r²SCAN+rVV10 gives a Si atom (bonded to 3 C and Cl) of intact adsorbed SiMe3Cl on clean InP(110) slab (adsorption density 0.68 nm⁻²) a shortest Si-C bond distance of 1.85 Å, a Si-C bond length (max) of 1.86 Å, a bond length d(Si-Cl) of 2.13 Å and a height z (z = 0 at the top heavy atom of the adsorbate-free surface) of 3.1 Å.